Computed values

α-quartz germania, missing Ge atom, M_tot = 0 μ_B at q = 0, M_tot = 1 μ_B at q = -1, metastable state at q = -1; HSE06 hybrid DFT (remark: one charge is never the lowest (negative U); such energies were too low in their lab check); vertical photoionization energy (electron release from charge -1): 2.34 eV; vertical emission energy if radiative (hole capture at charge -1): 3.24 eV
one Ag adatom on graphene stretched biaxially by 1.5%; r2SCAN+rVV10; distance to the nearest C atom (at its lowest site): 2.65 Å; height above the clean surface's outermost atom (at its lowest site): 2.68 Å; Bader charge (at its lowest site): 0.03 e; magnitude of its Hirshfeld spin moment (at its lowest site): 0.84 μB
breaking of the Si-O bond in a cluster model of SiO₂, Si(OH)₃-OSi(OH)₃, on reaction with HF in the aqueous phase, 1 further explicit water, etchant at 1 mol/L, associative path; DLPNO-CCSD(T)/CBS//B3LYP-D4 plus ωB97M-V/SMD solvation (remark: this method missed its lab check); Gibbs energy of the reactant complex relative to the separated reactants (25 °C): 20.5 kJ/mol; Gibbs energy of the first transition state relative to the separated reactants (Si-F forms and H transfer, 25 °C): 77.7 kJ/mol; Gibbs energy of the first intermediate relative to the separated reactants (adduct, 25 °C): 44.3 kJ/mol; Gibbs energy of the second transition state relative to the separated reactants (H transfer, 25 °C): 45.1 kJ/mol; Gibbs energy of the second intermediate relative to the separated reactants (adduct, 25 °C): 25.3 kJ/mol; Gibbs energy of the third transition state relative to the separated reactants (2 H transfers, 25 °C): 66.8 kJ/mol
α-AlF₃(011̄2) with a single AlF₃ ad-unit, ligand transfer F* + TiCl4 → Cl* + TiFCl3, which hands Cl to the added Al atom (originally bonded to 5 F; already with 1 Cl in place of as many F), 1.92 nm² surface cell; HSE06-D3(BJ)//r2SCAN+rVV10 (remark: r2SCAN+rVV10 missed its lab check on barriers; a higher saddle may lie on the way; a lower path may exist; the barrier may be largely the molecule's release from another site); activation barrier (from the adsorbed state): 1.69 eV; transition-state energy (relative to the separated reactants): 0.14 eV; reverse barrier (from the adsorbed products): 1.62 eV; overall barrier (largest rise from any state to a later one, desorption included): 1.85 eV
amorphous Ga-Zn-O with Ga:Zn = 1:5, Zn atom (bonded to 4 O; 3.24 Å from the defect) at an O vacancy holding one H (charge +1; as H on metal; the missing O was bonded to 1 Ga and 2 Zn; nearest metals Zn at 1.7 Å, Zn at 1.9 Å, Ga at 2.4 Å, Zn at 2.8 Å and Zn at 2.8 Å); LAK on r2SCAN geometries (remark: such values missed their lab check; a learned potential made the glass); quadrupole coupling C_Q of ⁶⁷Zn: -15.1 MHz
dimerized Si₀.₅Ge₀.₅(100) with OH at the Si end and H at the Ge end of each dimer, on alternating sides of the row, etch step (*Ge)2(*GeH)Si(OH) + H2O(g) → (*Ge)(*GeH)Si(OH)2 + *GeH (H2O breaking the Si-Ge back bond), reacting Si: initial d(Si-O) = 1.66 Å, d(Si-Ge) = 2.38, 2.39, 2.46 Å, 2.39 Å bond broken, 1.22 nm² supercell; transition-state theory on HSE06-D3(BJ)//r2SCAN+rVV10 with a ωB97M-V cluster correction (remark: r2SCAN+rVV10 missed its lab check on barriers; one random arrangement of the alloy); log10 of the rate of crossing the barrier in s⁻¹ (from the gas at 1 Torr, per free site, 25 °C): -14.9; log10 of the rate of crossing the barrier in s⁻¹ (from the gas at 1 Torr, per free site, 250 °C): -7.9; log10 of the rate of crossing the barrier in s⁻¹ (from the gas at 1 Torr, per free site, 600 °C): -4.1; log10 of the rate constant of crossing the barrier in s⁻¹ (from the adsorbed state, 25 °C): -13.7; log10 of the rate constant of crossing the barrier in s⁻¹ (from the adsorbed state, 250 °C): -2.9; log10 of the rate constant of crossing the barrier in s⁻¹ (from the adsorbed state, 600 °C): 2.9
perovskite BaZrO3 with 1 Na for Ba and 1 F for O in 8 formula units, lowest arrangement found, stress-free, space group Amm2, pseudocubic axes a ≤ b ≤ c; r2SCAN+rVV10 (remark: this method missed its lab check); soft-mode frequency along a: 35 cm-1; soft-mode frequency along b: 35 cm-1; soft-mode frequency along c: 49 cm-1; soft-mode share of the ionic permittivity along a: 0.16; soft-mode share of the ionic permittivity along b: 0.16; soft-mode share of the ionic permittivity along c: 0.36
first transition state in the aqueous oxidation of the Si-Si bond of Si(NH2)3-SiH3 (a cluster model of silicon-rich nitride) by H2O2, 3 further explicit waters, etchant at 1 mol/L, multistep oxidation; at this point: Si-O forms; ωB97M-V/SMD//B3LYP-D4; Si-Si Wiberg bond order (bond to the leaving group): 0.92; intrinsic atomic orbital charge on the central Si: 1.35 e; intrinsic atomic orbital charge on the leaving Si: 0.34 e; Si-O Wiberg bond order (forming bond): 0.16
first intermediate along the pathway for aqueous Zr–O cleavage by HF in ZrO₂ modeled as the Zr(OH)₂F-OZr(OH)₃ cluster, 3 further explicit waters, etchant at 1 mol/L, a path on which the metal first binds the new group; at this point: with the bond whole and a new group other than water on the metal; B3LYP-D4/C-PCM; Zr-O distance (bond to the leaving group): 2.000 Å
gas-phase ligand exchange between Nb(N(CH₃)₂)5 and SiH₂Cl₂ giving Nb(N(CH₃)₂)4Cl and SiH₂ClN(CH₃)₂; transition-state theory with Eckart tunneling on r2SCAN-D4//ωB97X-D3(BJ) (remark: not checked against measurements); log10 of the rate constant in cm³ molecule⁻¹ s⁻¹ (100 °C, high-pressure limit): -21.1; log10 of the rate constant in cm³ molecule⁻¹ s⁻¹ (200 °C, high-pressure limit): -20.3; log10 of the rate constant in cm³ molecule⁻¹ s⁻¹ (300 °C, high-pressure limit): -19.7; log10 of the rate constant in cm³ molecule⁻¹ s⁻¹ (400 °C, high-pressure limit): -19.2
the reaction Ru(hfac)2(CO)2* → Ru(CF3C(O)CC(CF3)O)(hfac)(CO)2* + H* on Ru(0001) precovered with 3.8 NH per nm², 1.59 nm² cell, hfac: hexafluoroacetylacetonate; harmonic transition-state theory on RPBE//rev-vdW-DF2 (remark: may be too fast, as any rise to the separated fragments isn't counted; the reactant is unbound in this method, so this means little); log10 of the forward rate constant in s⁻¹ (200 °C): -7.0; log10 of the forward rate constant in s⁻¹ (300 °C): -3.6; log10 of the forward rate constant in s⁻¹ (400 °C): -1.2
β-Si₃N₄(0001) with 6.0 NH₂/nm² and 6.0 NH/nm², band of the symmetric N-H stretch of NH2 bonded to Si (one mode per cell) at the reacting site after the step N-H* + HfBr4 → N-HfBr3* + HBr, cell area 1.5 nm²; DFT (PBEsol) (remark: not checked against measurements; the product may have lower forms; rough, from few k-points); infrared intensity (per cell, summed over both in-plane directions): 55 km/mol
In-Ga-Zn oxide (amorphous, 10:1:1 metal atomic ratio), In atom (bonded to 6 O; 3.56 Å from the defect) at interstitial H (charge +1; as a hydroxyl; nearest metals Zn at 2.5 Å, In at 2.7 Å, In at 2.8 Å, In at 2.8 Å and In at 3.4 Å); r2SCAN meta-GGA (remark: such values missed their lab check, which had only other elements; a learned potential made the glass); quadrupole coupling C_Q of ¹¹⁵In: 241 MHz; field-gradient asymmetry η: 0.48
sublimation 1/3 Ag3(C5BrF6N2)3(s) → AgBrC5F6N2(g) (C5BrF6N2 has SMILES FC(F)(F)c1n[n-]c(C(F)(F)F)c1Br), molecular solid, SG Pbca, 8 f.u./cell; rev-vdW-DF2 (remark: this method missed its lab check on differences between like compounds; this functional's sublimation energies depend on the pseudopotentials); static sublimation energy (no vibrations): 255.0 kJ/mol; sublimation enthalpy at 298 K (estimated as the static energy minus 2RT): 250.0 kJ/mol
bare (110) facet of RuO₂, etch step CH3F(g) → CH3 (on 1 Ru) + F (on 1 Ru) (CH3F breaking its C-F bond), 1.18 nm² surface cell; transition-state theory on r2SCAN+rVV10 (remark: not checked against measurements; r2SCAN+rVV10's magnetism here may be an artefact); log10 of the rate of crossing the barrier in s⁻¹ (from the gas at 1 Torr, per free site, 250 °C): -1.6; log10 of the rate of crossing the barrier in s⁻¹ (from the gas at 1 Torr, per free site, 600 °C): 0.4; log10 of the rate constant of crossing the barrier in s⁻¹ (from the adsorbed state, 25 °C): -8.6; log10 of the rate constant of crossing the barrier in s⁻¹ (from the adsorbed state, 250 °C): 0.8; log10 of the rate constant of crossing the barrier in s⁻¹ (from the adsorbed state, 600 °C): 5.9
a C dangling bond (backed by three C) near the interface of SiO2 on diamond(111), 0.7 Å into the diamond from interface 2, total charge 0, reaction: C• + H2 → C-H + H; HSE06 hybrid DFT (remark: one path at one site in one model; not checked against measurements); forward barrier: 0.46 eV; reverse barrier: 0.52 eV; reaction energy (final less initial state): -0.06 eV
TiN/o-Hf₀.₅Zr₀.₅O₂/TiN stack in short circuit ((001)-oriented Pca2_1 film, Ti-terminated (111) electrodes), t = 8 cation layers, ordered alloy, B1 TiN strain-matched to the film, abrupt monodomain model, P = 0 for cubic fluorite, 1/6 excess O per outermost cation at the top interface, P pointing from bottom to top; LDA on r2SCAN+rVV10 geometries (remark: not checked against measurements; sensitive to spin); out-of-plane electric field in the film (negative if it opposes the polarization): -0.9 MV/cm
chlorinated m-HfO₂(1̄11) with 2.3 on-top Cl and 6.9 bridge-site Cl per nm², recoil ejection of HfCl from the surface, kick along the outward surface normal applied to HfCl as a unit, bridging ligands included, 4 Hf-O, 2 Hf-Cl and 2 Cl-Hf surface bonds, Hf 2.16 Å beneath the topmost atom, 1.31 nm² supercell, T = 0 K; r2SCAN molecular dynamics (remark: not checked against measurements; may be off, as the trajectory didn't conserve energy well; it passes close to another atom; the threshold for a recoil of one of its atoms alone could be quite different); threshold recoil energy (at which the Hf leaves as HfCl2O): 21.7 eV
HfO₂ in the tetragonal P42/nmc phase with S at an anion-site fraction of 6.25%, no external stress, supercell composition Hf₃₂O₆₀S₄; DFT-LDA (remark: not checked against measurements; the tetragonal cell is distorted, and is tetragonal only on average); mean optical permittivity: 5.52
OH- and H-passivated Si(100)-2×1 (one of each per dimer, OH lining one side of the row and H the other), Cl atom (bonded to Al; one of 2 alike) of intact adsorbed AlMeCl2, surface coverage 0.85 nm⁻²; r2SCAN on r2SCAN+rVV10 geometries (remark: the surface is metastable, as it has a lower form); Bader charge of Cl (ground state): -0.82 e; Bader charge of Cl (with the core hole, counting its charge): -0.01 e; adsorbate's gain of Bader electrons with the core hole (which overstates the charge transfer): 0.09; range of the initial-state Cl 2p3/2 shifts over the like atoms (highest less lowest): 0.22 eV
bare (111)-oriented iridium surface, surface Ir atom (bonded to 9 Ir, and to Cl and Ti of the adsorbate; 0.1 Å above the adsorbate-free surface's top heavy atom; one of 2 alike) beside the adsorbed product of the step TiCl4 → TiCl3* + Cl*, surface coverage 0.98 nm⁻²; RPBE ΔSCF on r2SCAN+rVV10 geometries (remark: its lab check passed, but had no case like this; the product may have lower forms); core-level Ir 4f7/2 binding energy (from the Fermi level, calibrated to one measured line): 60.46 eV; core-level Ir 4f7/2 binding-energy shift (relative to the substrate's own line): -0.35 eV
ZnO(0001) (wurtzite, hydroxylated, 5.6 bridging OH/nm²), surface Zn atom (bonded to 3 O, and to C of the adsorbate; 1.0 Å below the adsorbate-free surface's top heavy atom) beside reacted AlEt3 (split into C4H10Al (on O) and C2H5 (on Zn)), surface coverage 0.92 nm⁻²; r2SCAN ΔSCF on r2SCAN+rVV10 geometries (remark: its lab check passed, but had no case like this; the slab has an unscreened polarization field; the slab's own field lowers the top's lines by roughly 0.2 eV against the substrate's; other products may be lower); core-level Zn 2p3/2 binding-energy shift (relative to the substrate's own line): -0.33 eV; initial-state part of the Zn 2p3/2 shift (relative to the substrate's own line): -0.08 eV
In-Ga-Zn oxide (amorphous, 1:1:2 metal atomic ratio), O atom (neighbours Ga at 1.78 Å (which has 4 O), In at 2.05 Å (5 O), Zn at 2.10 Å (5 O)), defect-free, melt-quenched sample 5, broadened by 1 eV, energy scale aligned to the experimental peak of ZnO; LAK with a full core hole on r2SCAN geometries (remark: not checked against measurements; a learned potential made the glass); peak cross-section of the O K-edge absorption (1st of 3 peaks): 0.75 Mb; peak cross-section of the O K-edge absorption (2nd of 3 peaks): 0.71 Mb; peak cross-section of the O K-edge absorption (3rd of 3 peaks): 0.51 Mb
N at a subsurface interstitial site of Al-terminated NiAl(100), adsorbate density 4.5 N nm⁻² (3/cell), lowest-energy subsurface position of the weakest-bound atom for depths down to 2.15 Å, remaining adsorbates on the surface; BEEF-vdW on rescaled rev-vdW-DF2 geometries (remark: the same calculation in rev-vdW-DF2 missed its lab check on pure metals); energy relative to N on the surface: 1.89 eV